formula & symmetry & case & functional & remark & result \\
\hline
perovskite SrHfO3 with 2 Ca for Sr in 8 formula units & - & one quasi-random cell, stress-free, space group P21/m & r2SCAN+rVV10 & not checked against measurements & effective coordination number of Sr 7.8; maximum deviation of strontium from its ideal crystallographic position 0.21 Å; average bond length at the Hf sites 2.079 Å; smallest nearest-neighbor distance around Hf 2.059 Å; effective coordination number of Hf 6; maximum deviation of hafnium from its ideal crystallographic position 0.04 Å \\
adsorbate-free CoSi$_{2}$(111) cut to expose an intact Si-Co-Si sandwich layer & - & surface Co atom (bonded to 7 Si, and to Si of the adsorbate; 0.5 Å below the adsorbate-free surface's top heavy atom) beside reacted SiH2(NEt2)2 (split into C8H21N2Si (on Co and Si) and H (on Co)), coverage = 0.91/nm2 & r2SCAN ΔSCF on r2SCAN+rVV10 geometries & its lab check passed, but had no case like this; its calibration, in a metal, may not carry over; other products may be lower & Co 2p3/2 core-level binding energy relative to E$_{F}$ (calibrated against one experimental peak) 778.87 eV \\
bare tantalum(110) & - & aniline adsorbed, 1.23 nm² surface unit cell, gas-phase pressure of 10 Pa & transition-state theory on optB88-vdW//r2SCAN+rVV10 & not checked against measurements & base-10 logarithm of the equilibrium fractional coverage of the intact adsorbate at 250 °C, without reactions 0.0 \\
amorphous Si3N4 with 4.3 NH2 and 4.3 NH per nm² & - & reaction pyrrole → NC4H4* + H* (by N-H scission, opening one of the surface's Si-N bonds), 1.16 nm² cell, gas at 10 Pa & transition-state theory on ωB97M-V//r2SCAN+rVV10 & r2SCAN+rVV10 missed its lab check on sticking probabilities; a lower path may exist; its edge-sharing tetrahedra may be unusually reactive; one patch of a glass that a learned potential made; the slab has a lower form & Arrhenius activation energy E$_{a}$ with the adsorbed state as initial state, T = 250 °C 1.51 eV; log10 k$_{fwd}$ (k$_{fwd}$ in s⁻¹, adsorbed reactant) at 250 °C -1.9; log10 of the reverse rate constant in s⁻¹ at 250 °C -0.2; lg(r$_{f}$ / s⁻¹) per site, reverse reaction excluded, T = 250 °C -7.0 \\
Cu/Rh(111) (single adatom, 1.5% biaxial compression) & - & - & transition-state theory on PBEsol & not checked against measurements & hopping rate per path in the easiest direction at 25 °C 2.1e+10 s⁻¹; hopping rate per path in the easiest direction at 100 °C 5.2e+10 s⁻¹ \\
(101) face of alpha-cristobalite SiO$_{2}$ carrying 4.9 hydroxyls per square nanometre as single silanols & - & N atom (in C4H12NSi; bonded to H, C and Si; accepting an H bond from O, donating an H bond to O) of the adsorbed product of the step O-H* + SiH2(NHtBu)2 → O-SiH2(NHtBu)* + tBuNH2, coverage = 0.61/nm2 & r2SCAN+rVV10 & the product may have lower forms & d(N–H) 1.02 Å; d(N–C) 1.49 Å; d(N–Si) 1.74 Å; acceptor···H separation in the H bond accepted from O–H 1.69 Å; H···O distance as donor D in D–H···O 2.19 Å; height along the surface normal, measured from the adsorbate-free slab's topmost heavy atom 1.4 Å \\
gas-phase addition of HCHO to MoO$_{2}$F$_{2}$ to form Mo(HCOO)(OH)F$_{2}$ & - & - & ωB97X-D3(BJ) & - & Hirshfeld atomic charge on molybdenum in reactant 1 1.10 e; internuclear distance of the reacting H–C bond in the second reactant 1.12 Å; BO_Mayer(H–C) of the reacting bond in reactant 2 0.94 \\
initially clean a-InGaZnO$_{4}$ with substitutional S_O at an areal density of 0.9 nm⁻² & - & simulation cell with a 1.16 nm² cross-section parallel to the surface & HSE06//r2SCAN+rVV10 & one patch of a glass that a learned potential made & vacuum-referenced VBM of the slab's upper half -8.07 eV; conduction band minimum of the slab's upper half relative to vacuum -5.07 eV \\
α-Al$_{2}$O$_{3}$ & R$\bar{3}$c & Rh substituting for Al, total magnetic moment 0 μB for q = 0 and 1 μB for q = -1 & DD-r2SCAN & from an extrapolated curve; such barriers missed their lab check, and real ones can be far lower & classical barrier to electron trapping by the defect in charge state 0, from configuration-coordinate curves 0.94 eV \\
CH$_{3}$C/Co(0001) adsorption system & - & - & rev-vdW-DF2 & - & sum of net atomic Bader charges over the adsorbate -0.40 e; change in work function due to adsorption of one adsorbate per 0.85 nm² -0.46 eV; highest harmonic vibrational frequency of the adsorbate 2978 cm^-1 \\
native cobalt oxide, modelled as wurtzite CoO(0001) with 5.7 bridging OH/nm² & - & reaction [C2H3O2]* + MoCl5 → Cl* + [C2H3O2]MoCl4* at a full inhibitor layer of acetic acid (bound by AcOH + OH* → C2H3O2* + H2O; 5.7 per nm²), 1.40 nm² surface unit cell, gas-phase pressure of 10 Pa & transition-state theory on r2SCAN+rVV10 & not checked against measurements; from a constrained structure, not a true saddle; its electronic state is in doubt; other bonds change too; the adsorbed precursor is ionized, so this holds only at about one per cell; the product can fall back, so it assumes a further step that takes 1 s; with estimated vibrations & base-10 logarithm of the per-site net rate in s⁻¹ at 250 °C, assuming no competing reactions -4.1; base-10 logarithm of the per-site net rate in s⁻¹ at 400 °C, assuming no competing reactions -6.1; base-10 logarithm of the per-site net rate in s⁻¹ at 550 °C, assuming no competing reactions -7.4 \\
Int2 (Ge(OH)$_{3}$-OGeH$_{3}$ + H$_{3}$PO$_{4}$, Ge–O cleavage, GeO$_{2}$ cluster model, aq.) & - & 3 further explicit waters, etchant at 1 mol/L, associative path; at this point: adduct & B3LYP-D4/C-PCM & - & Ge–O(leaving group) distance 2.032 Å \\
substitutional F at the Co site 0.1 Å below the Co/Si-terminated CoSi(100) surface & - & optimized geometry has F off its nominal site & rev-vdW-DF2 & metastable, as the impurity lies lower away from the site & height of F relative to the top atomic plane of the clean surface 1.12 Å; off-site displacement of F 1.84 Å; d$_{min}$(F–Si) 1.70 Å; partial charge on F from Bader analysis -0.87 e; maximum displacement of the host atoms 0.28 Å \\
AlMe2Cl on Cl-terminated Si(100)-(2×1) with one Cl per dimer atom & - & undissociated, 0.85 molecules/nm² & CCSD(T)-corrected RPA+rSE//r2SCAN+rVV10 & not checked against measurements; counts from the monomer, though the vapour can be largely dimers; at best metastable, as a reacted form is lower in r2SCAN+rVV10 & adsorption energy (negative if bound) -0.39 eV \\
the reaction CH2CH* → CH2C* + H* on Pt(111) & - & - & harmonic transition-state theory on optB88-vdW//rev-vdW-DF2 & the same calculation in rev-vdW-DF2 missed its lab check on barriers & decadic logarithm of the forward rate coefficient in s⁻¹ at 200 °C 7.8; decadic logarithm of the forward rate coefficient in s⁻¹ at 300 °C 8.7; decadic logarithm of the forward rate coefficient in s⁻¹ at 400 °C 9.4; log10 k$_{b}$ (s⁻¹ per site, unit coverages) at 300 °C 6.3 \\
hydroxylated wurtzite ZnO(0001), with 5.6 bridging OH per nm² & - & surface Zn atom (bonded to 3 O, and to Cl of the adsorbate; 1.3 Å below the adsorbate-free surface's top heavy atom) beside intact adsorbed MoO2Cl2, coverage 0.92 per nm² & r2SCAN on r2SCAN+rVV10 geometries & the slab has an unscreened polarization field; partly dissociated, with a bond stretched by over 18%; a bond of the surface opens & atoms-in-molecules (AIM) charge on Zn in the ground state 1.25 e; Q$_{Bader}$ of Zn (final state, incl. core-hole charge) 1.83 e \\
wet-etch step in which the Ge-O bond of the SiGe oxide model Ge(OH)$_{3}$-OSi(OH)$_{3}$ is acid-hydrolyzed with aqueous H$_{3}$O⁺ & - & 3 additional explicit H₂O, etchant at 1 mol L⁻¹, associative reaction path & LC-ωPBE-D3(BJ)/SMD//B3LYP-D4 & this method missed its lab check; probably too high, as the hydronium must stay beside the bond & ΔG(separated reactants → reactant complex) at 25 °C 25.7 kJ/mol; ΔG of the first intermediate (adduct) vs. separated reactants at 25 °C 51.7 kJ/mol; G(INT2, adduct) − G(separated reactants) at 25 °C 71.2 kJ/mol; free energy of the product complex with respect to the isolated reactants at 25 °C 42.6 kJ/mol \\
gaseous GeMe3Cl & - & name: chlorotrimethylgermane & ωB97M-V//ωB97X-D3(BJ) & - & E(cation//cation) − E(cation//neutral) -0.72 eV \\
bare copper(111) & - & reaction [C2H5O]* + Hf(MeCp)2Me(OMe) → Me* + [C2H5O]Hf(MeCp)2(OMe) (Hf(MeCp)2Me(OMe) = methoxo(methyl)bis(methylcyclopentadienyl)hafnium) at a full inhibitor layer of ethanol (bound by EtOH → C2H5O* + ½ H2; 4.7 per nm²), less one molecule per cell,, cell footprint 1.48 nm² & optB88-vdW//r2SCAN+rVV10 & not checked against measurements & ΔE$_{rxn}$ (separated reactants → adsorbed products) -1.51 eV; reaction energy from the separated reactants to the separated products -0.51 eV \\
the gas-phase reaction Rh(C5Me5)(CO)2 + H2 → RhH(CO)2 + C5Me5H & - & - & transition-state theory on ωB97M-V//PBE0-D3(BJ) & not checked against measurements; the saddle lies below the separated products; oxidative addition wasn't searched & base-10 logarithm of the per-molecule reaction rate in s⁻¹ at 200 °C and p(co-reactant) = 100 Pa -14.2; base-10 logarithm of the per-molecule reaction rate in s⁻¹ at 300 °C and p(co-reactant) = 100 Pa -11.1; base-10 logarithm of the per-molecule reaction rate in s⁻¹ at 400 °C and p(co-reactant) = 100 Pa -8.9 \\
the aqueous conversion of [Fe(C2H6O7P2)(OH)(H2O)3] (octahedral, sextet, ligand bound by 2 phosphoryl O, protonated at alcohol O and phosphoryl O ×2) to [Fe(C2H6O7P2)(OH)(H2O)2] (octahedral, sextet, ligand bound by 1 alcohol OH and 2 phosphoryl O, protonated at coordinated alcohol O and phosphoryl O ×2) & - & balanced by liquid water; ligand, in any protonation state: 1-hydroxyethane-1,1-diphosphonate & PBE0-D3(BJ)/SMD//B3LYP-D4 with no outer waters & not checked against measurements & standard Gibbs free energy change at 25 °C 1.5 kJ/mol \\
parallel bilayer of SnS2 on H-MoTe2 in AbA AbC stacking & - & site order bottom to top, uppercase = anion, coherently strained layers & HSE06-D3(BJ) on r2SCAN+rVV10 geometries & not checked against measurements; sensitive to the layer spacing, which this method didn't relax & energy with respect to AbA BcA stacking 147.31 meV per unit cell \\
amorphous SiOCN network in which 11% of the atoms are hydrogen (simulation cell Si$_{40}$O$_{40}$N$_{18}$C$_{10}$H$_{14}$) & - & one He atom & transition-state theory on r2SCAN on r2SCAN+rVV10 geometries & not checked against measurements; the glass is a bond-switching model; uncertain by an order of magnitude or more; a real film may be far more permeable & lg P at 25 °C (permeability P in mol/(m·s·Pa), dilute permeant, median over 5 cells) -17.8; lg P at 200 °C (permeability P in mol/(m·s·Pa), dilute permeant, median over 5 cells) -16.1; lg P at 400 °C (permeability P in mol/(m·s·Pa), dilute permeant, median over 5 cells) -15.2 \\
single interstitial Na atom in a-SiO$_{2}$ & - & Fermi level at the middle of the band gap & HSE06 on r2SCAN geometries & not checked against measurements; a learned potential made the glass & energetically favored charge state 1 e \\